First-principles data

HSE06 on r2SCAN geometries predicts that an In atom (neighbours O at 2.10, 2.20, 2.21, 2.27, 2.31 and 2.54 Å; nearest metal Ga at 3.05 Å; 4.62 Å from the defect) at an O vacancy (charge +1; the missing O was bonded to 2 In and 2 Zn; nearest metals In at 2.0 Å, Zn at 2.2 Å, Zn at 2.6 Å, In at 3.2 Å and In at 3.5 Å) in amorphous multicomponent oxide with In, Ga and Zn cations in a mole ratio of 4:2:3 (remark: a learned potential made the glass; it may ionize in a larger cell; this form is never the stable one in HSE06) has a net s spin on the atom (in its PAW sphere) of 0.011 electrons, a net p spin on the atom (in its PAW sphere) of 0.000 electrons and a net d spin on the atom (in its PAW sphere) of 0.000 electrons.
r2SCAN ΔSCF on r2SCAN+rVV10 geometries gives a surface W atom (bonded to 10 W, and to Si of the adsorbate; 0.1 Å above the adsorbate-free surface's top heavy atom; one of 3 alike) beside reacted Si(nPr)Cl3 (split into C3H7Si (on W) and 3 × Cl (on W)) on pristine W(110) (coverage = 0.88/nm2) (remark: its lab check passed, but had no case like this; other products may be lower) a core-level W 4f7/2 binding energy (from the Fermi level, calibrated to one measured line) of 31.22 eV, a core-level W 4f7/2 binding-energy shift (relative to the substrate's own line) of -0.17 eV, an initial-state part of the W 4f7/2 shift (relative to the substrate's own line) of -0.01 eV and a final-state (screening) part of the W 4f7/2 shift (relative to the substrate's own line) of -0.16 eV.
r2SCAN+rVV10 predicts that antipolar orthorhombic Pbca Hf0.5Zr0.5O2 with a manganese cation fraction of 3.12% and a compensating oxygen-vacancy concentration of 1.56% of O sites (no applied stress, one SQS realization with cell contents Zr16Hf15MnO63) (remark: not checked against measurements) has a shortest edge of the pseudocubic cell of 5.010 Å, a middle edge of the pseudocubic cell of 5.079 Å and a longest edge of the pseudocubic cell of 5.238 Å.
HSE06 predicts that tetragonal (P42/nmc) Hf0.75Zr0.25O2 with uncompensated vacancies on 6.25% of the O sites (stress-free, one quasi-random Hf24Zr8O60 cell) (remark: the same calculation in r2SCAN+rVV10 missed its lab check; the cell is held, and may deform if free; linear only in small fields; functionals disagree widely) has a mean static permittivity (at fixed strain) of 49.6, a lowest principal static permittivity (at fixed strain) of 19.3, a middle principal static permittivity (at fixed strain) of 48.6 and a highest principal static permittivity (at fixed strain) of 80.8.
PBE0-D3(BJ)/SMD//B3LYP-D4 predicts that the Si-Si bond-breaking attack of HF2⁻(aq) on the SiH2F-SiH3 cluster model of silicon (3 additional explicit water molecules, 1 M etchant, associative mechanism) (remark: this method missed its lab check; no saddle was found, so a constrained structure stands in for it) has a Gibbs energy of the first transition state relative to the separated reactants (Si-F forms, 25 °C) of 31.7 kJ/mol.
ωB97M-V/SMD//B3LYP-D4 with no outer waters predicts that C3H7NO2(aq) (singlet, protonated at amine N; ligand, in any protonation state: β-alaninate) has a HOMO energy of -9.791 eV, a LUMO energy (may be a diffuse state) of 1.087 eV, a continuum solvation energy of -177.6 kJ/mol and a dipole moment of 16.39 D.
B2GP-PLYP-D3(BJ)//ωB97X-D3(BJ) gives the gas-phase ion-pair formation e⁻ + GaEt3 → GaEt2⁺ + C2H5⁻ + e⁻ (remark: not checked against measurements) a thermochemical threshold energy at 0 K of 9.02 eV.
r2SCAN+rVV10 on rev-vdW-DF2 geometries gives an ordered monolayer of the silanetriol C8H20O3Si (O-H* + R-Si(OH)3 → O-Si(OH)2R* + H2O, R = octyl) on β-Si3N4(0001) with 6.0 OH and 6.0 NH per nm² (4 molecules per nm², 2 per cell) (remark: not checked against measurements; the silanes aren't cross-linked) a reaction energy per molecule (from the uncoated surface and the gas, negative if favourable) of -1.00 eV.
ωB97X-D3(BJ) gives gaseous P(OMe)⁺ (doublet, cation of: methoxophosphorus) a Hirshfeld charge on the P atom of 0.72 e, a Hirshfeld charge on the methoxo ligand of 0.28 e, a Hirshfeld spin population on the P atom of 0.86 and a Hirshfeld spin population on the methoxo ligand of 0.14.
ωB97M-V/C-PCM//B3LYP-D4 with no outer waters and a literature proton hydration energy gives the aqueous equilibrium [Zn(H2PO4)(H2O)5]⁺ ⇌ [Zn(HPO4)(H2O)5] + H⁺ (ligand, in any protonation state: phosphate) (remark: the same calculation in ωB97M-V/SMD missed its lab check) a pKa at 25 °C of 3.9.
transition-state theory on r2SCAN+rVV10 predicts that the reaction Hf(OtBu)4 → Hf(OtBu)3* + OtBu* (with further changes of bonds; Hf(OtBu)4 = tetrakis(tert-butoxo)hafnium) on Cu2O(100) with a bridging OH density of 5.6 nm⁻², as a model of the native oxide on Cu (1.43 nm² supercell, gas pressure 10 Pa) (remark: this method missed its lab check on sticking probabilities; crowded by its periodic images; includes a rearrangement of the surface; with estimated vibrations) has a log10 of the prefactor of the reaction from the adsorbed state in s⁻¹ (250 °C) of 13.2 and a log10 of the rate constant of the reaction from the adsorbed state in s⁻¹ (250 °C) of 7.2.
ωB97X-D3(BJ) predicts that gaseous AlBr3(thf)⁺ (doublet, cation of: tribromo(tetrahydrofuran)aluminium) has a largest Br-Al-O angle of 111 degrees.
scalar-relativistic r2SCAN gives an isolated neutral Y–Cs atom pair (best candidate found for the electronic ground state) a highest occupied orbital energy (0.35 Å apart) of -4.39 eV, a highest occupied orbital energy (0.4 Å apart) of -4.33 eV, a highest occupied orbital energy (0.45 Å apart) of -4.30 eV, a highest occupied orbital energy (0.5 Å apart) of -4.80 eV, a highest occupied orbital energy (0.6 Å apart) of -3.39 eV and a highest occupied orbital energy (0.7 Å apart) of -3.35 eV.
HSE06-D3(BJ)//r2SCAN+rVV10 predicts that the etch step H2O2(g) → OH (on the site's neighbour Si) + OH (on the site's own Si), with the surface's Si-Si parted (the first reaction of H2O2 near the Si-O back bond of (*O)2(*SiH)SiH; O inserted in two of its back bonds) on H-terminated Si(100)-(2×1) (one H per dimer atom) (periodic slab with a lateral area of 1.18 nm²) (remark: r2SCAN+rVV10 missed its lab check on barriers; another bond may react more easily) has an activation barrier (from the adsorbed state) of 0.87 eV, a transition-state energy (relative to the separated reactants) of 0.63 eV, a reverse barrier of 6.48 eV and an overall barrier (largest rise from any state to a later one) of 0.87 eV.
scalar-relativistic r2SCAN predicts that an isolated pair of neutral B and Xe atoms (lowest electronic state found, the interaction energy over the bare nuclei's repulsion) (remark: not checked against measurements) has a screening function (0.45 Å apart) of 0.0940, a screening function (0.5 Å apart) of 0.0791, a screening function (0.6 Å apart) of 0.0559, a screening function (0.7 Å apart) of 0.0402, a screening function (0.8 Å apart) of 0.0299 and a screening function (0.9 Å apart) of 0.0227.
BEEF-vdW on rev-vdW-DF2 geometries gives an ordered monolayer of the carboxylic acid C13H26O2 (R-COOH → RCOO* + ½ H2, R = dodecyl) on bare Mo(110) (4.77 molecules per nm², 1 per cell) (remark: not checked against measurements; a carboxylate has bent over, and binds through its carbon too) a reaction energy per molecule (from the uncoated surface and the gas, negative if favourable) of -2.42 eV.
optB86b-vdW gives an antiparallel bilayer of H-WTe2 on H-MoTe2 in AbA CbC stacking (atomic planes listed from the bottom, A/B/C for anions, layers strained to share one in-plane unit cell) (remark: not checked against measurements; sensitive to the choice of valence shells) an energy relative to AbA BaB stacking of 45.53 meV per unit cell and an interlayer spacing between the facing atomic planes of 3.623 Å.
r2SCAN+rVV10 predicts that a 3-atom In cluster on bare α-Al2O3(0001) (lowest form found, unreacted with the surface) (remark: this method missed its lab check; the flat form isn't level) has a binding energy per atom against isolated adatoms (positive if bound) of 0.27 eV, an energy to detach one atom as an isolated adatom of 0.24 eV and a binding energy per atom against free atoms (positive if bound) of 2.06 eV.
r²SCAN gives h-BN-like Al0.67Sc0.33N with 12.5% Si and 4.17% compensating vacancies on the cation sublattice, constrained to be planar (no applied stress, one SQS realization with cell contents Al24Sc16Si6N48) (remark: not checked against measurements) a lattice constant a of 3.413 Å and a lattice constant c of 4.289 Å.
r2SCAN+rVV10 predicts that isolated Mo atom on substrate-free 1T-PtS2 single layer with a cross-layer S vacancy pair on nearest-neighbour top and bottom sites (at the first-order saddle point of the penetration path) has a deformation energy of the sheet of 3.72 eV.
ωB97M-V//ωB97X-D3(BJ) gives the fragmentation of gaseous Si2Br6⁺ to SiBr3SiBr2⁺ and a neutral Br atom (parent molecule: hexabromodisilane) (remark: not checked against measurements) a dissociation energy at 0 K of 1.66 eV.
HSE06 ΔSCF on r2SCAN+rVV10 geometries gives a surface Hf atom (bonded to 5 O and N, and to O of the adsorbate; 1.2 Å below the adsorbate-free surface's top heavy atom) beside the adsorbed product of the step N-H* + MoO2Cl2 → N-MoO2Cl* + HCl on aminated (001)-oriented monoclinic HfO2 with surface densities of 3.8 nm⁻² for bridging NH2 and 3.8 nm⁻² for bridging OH (coverage = 0.95/nm2) (remark: its lab check passed, but had no case like this; the surface is metastable, as it has a lower form; the product may have lower forms; less sure for a transition metal in a compound) a core-level Hf 4f7/2 binding-energy shift (relative to the substrate's own line) of -0.30 eV.
scalar-relativistic r2SCAN gives an isolated neutral Sc–Kr atom pair (lowest-energy state found, separate α and β spatial orbitals) an expectation value of S² (0.25 Å apart) of 0.75, an expectation value of S² (0.3 Å apart) of 0.79, an expectation value of S² (0.35 Å apart) of 0.77, an expectation value of S² (0.4 Å apart) of 0.75, an expectation value of S² (0.45 Å apart) of 0.75 and an expectation value of S² (0.5 Å apart) of 0.75.
transition-state theory on optB88-vdW//r2SCAN+rVV10 (no better than guessing on published processes) predicts that the initial uptake of tricarbonyl(trimethylenemethane)ruthenium after the inhibitor acetylacetone (enol) (100 Pa; a layer with a one-molecule gap in each cell wherever it stays) on clean Mo(110) vs. amorphous SiO2 with 4.1 OH/nm² (gas-phase precursor at a pressure of 10 Pa) (remark: r2SCAN+rVV10 missed its lab check on sticking probabilities; first steps on ideal surfaces, not a film's selectivity; one patch of a glass that a learned potential made; the reference surface relaxed to a lower form; the slab has a lower form; this approach missed its lab check on selectivity; uptake on Mo(110) is rough) has a log10 of the uptake rate on Mo(110) over that on SiO2 (150 °C) of -3.3.